Computed values

According to DFT-r2SCAN, B2 YMg has an ε2^inter(0.5 eV) of 21, an ε2^inter(0.75 eV) of 17, an ε2^inter(1 eV) of 14, an ε2^inter(1.25 eV) of 17, an ε2^inter(1.5 eV) of 24 and an ε2^inter(2 eV) of 17.
At the DFT-r2SCAN level, Hf5Zn4Al [P4/mmm] shows an ε2^inter(3 eV) of 16 and an ε2^inter(5 eV) of 6.8.